Be2CrF7 in R-3m was studied in r2SCAN+U, where its calculated band gap equals 4.09 eV.

Within DFT-r2SCAN, Li3OF in R3c is found to have a ρ of 2.08 g/cm³, an E_hull (compound itself excluded from the hull) of 73 meV/atom and a cohesive energy (E_coh) of 4.07 eV atom⁻¹.

α-NaAlO2 was studied in DFT-PBEsol, where its ρ equals 3.59 g/cm³. When it is measured, the density is 3.61 g/cm³ (α-NaFeO2 type, high-pressure form, synthesised at 110 kbar and 900 C).

Within DFT-r2SCAN, LiCaSn in P-6m2 is found to have a ρ of 3.67 g/cm³, an E_hull (compound itself excluded from the hull) of -4 meV/atom, a cohesive energy (E_coh) of 2.95 eV atom⁻¹ and a total density of states (TDOS) at E_F of 0.34 per eV per atom.